* cubic barium titanate [No. 221], +3.38% shear, axes [001] and [110]: DFT-PBE strain energy 5.547 meV atom⁻¹, τ 4.058 GPa
* ScCu2InO4 [P2/m], -1.5% uniaxial strain along [100]: DFT-PBEsol strain energy 1.383 meV atom⁻¹, axial stress under uniaxial loading (tensile positive) -2.031 GPa
* tetragonal PtSi4 (platinum silicide) [No. 125], -4.5% [100] uniaxial strain: DFT-PBE strain energy 5.604 meV atom⁻¹, axial stress under uniaxial loading (tensile positive) -1.519 GPa
* monoclinic Mo4S7Se [No. 6], +2.25% [010] uniaxial strain: GFN1-xTB (tight binding) (remark: doubtful: it relaxed to a cell whose proportions differ from the given one's by over 8%) strain energy 3.641 meV atom⁻¹, axial stress under uniaxial loading (tensile positive) 2.768 GPa
* Al7P3As4 [C2], -1% biaxial strain in the (001) plane: SevenNet-l3i5 (machine-learned potential) strain energy 1.701 meV atom⁻¹, average in-plane stress (σxx + σyy)/2 (tensile > 0) -1.237 GPa
* CoFe [R-3m], -0.75% uniaxial strain along [0001]: PET-OMat-S (machine-learned potential) strain energy 0.438 meV atom⁻¹, axial stress under uniaxial loading (tensile positive) -1.647 GPa
* tetragonal PbSnSeTe [No. 123], uniaxial ε_[110] = +2%, ε⊥ = 0: DFT (LDA) strain energy 4.650 meV atom⁻¹, axial stress under uniaxial loading (tensile positive) 2.569 GPa
* monoclinic Ag-Cu-Sn compound Ag3Cu3Sn2 [No. 6], +3% [100] uniaxial strain: PET-OMAD-S (machine-learned potential) strain energy 2.503 meV atom⁻¹, axial stress under uniaxial loading (tensile positive) 1.710 GPa